When Mo substituting for Nb in TiNbCN (I41md) (1 in 8) is calculated with HISS, the density of states within about 0.4 eV of the Fermi level is 0.258 states/eV per atom. We ran DFT (r2SCAN) on AgCuSi₂Zr (F222) and found that its density of states within about 0.4 eV of the Fermi level is 0.262 states/eV per atom and its energy of mixing from ZrCu2Si2 and ZrAg2Si2 in the I4/mmm structure is 39.48 meV/atom. We ran DFT (PBEsol) on Hf substituting for Sb in Ag3SbTe4 (Pmn21) (1 in 4) and found that its density of states within about 0.4 eV of the Fermi level is 0.392 states/eV per atom. When Hf₄Ni₇PdSn₄ (P-43m) is calculated with DFT (PBEsol), the density of states within about 0.4 eV of the Fermi level is 0.538 states/eV per atom, the shear modulus (Hill average) is 52.42 GPa, the Young's modulus (Hill average) is 142.6 GPa, the highest zone-centre vibration of the computed cell is 202.0 cm⁻¹, the energy of mixing from HfPd2Sn and HfNi2Sn in the Fm-3m structure is 11.46 meV/atom and the Poisson's ratio (Hill average) is 0.360. We ran r²SCAN+SOC on a Zn dopant on a Ge site (site 1 of 2) in Ge₂LaRu₂Sr (P4mm) (1-in-8 replacement) and found that its density of states within about 0.4 eV of the Fermi level is 0.577 states/eV per atom. When Ge₄IrPd₂Pt (Pm) is calculated with hybrid DFT (HSE06), the density of states within about 0.4 eV of the Fermi level is 0.212 states/eV per atom and the energy of mixing from IrPdGe2 and PtPdGe2 in the Pmn21 structure is 0.244 meV/atom. We ran r²SCAN+rVV10 on the neutral N vacancy (site 2 of 2) in CN₄Ti₅ (I4/mmm) (50-atom simulation cell) and found that its density of states within about 0.4 eV of the Fermi level is 0.377 states/eV per atom. When Sb₂Sc₂YZr (I4mm) is calculated with DFT (PBEsol), the density of states within about 0.4 eV of the Fermi level is 1.042 states/eV per atom. We ran r²SCAN+rVV10 on 1T-NbSe₂ and found that its density of states within about 0.4 eV of the Fermi level is 0.525 states/eV per atom. When neutral H in an interstitial position in AlSi₂Ta₅ (I4/mcm) (32-atom simulation cell) is calculated with hybrid DFT (HSE06), the density of states within about 0.4 eV of the Fermi level is 0.215 states/eV per atom. When Al₁₀MoNi (R-3) is calculated with hybrid DFT (HSE06), the density of states within about 0.4 eV of the Fermi level is 0.388 states/eV per atom. When a Lu dopant on a Nb site in Nb₃Se₄ (P6₃/m) (1-in-12 replacement) is calculated with HSEsol, the density of states within about 0.4 eV of the Fermi level is 0.192 states/eV per atom.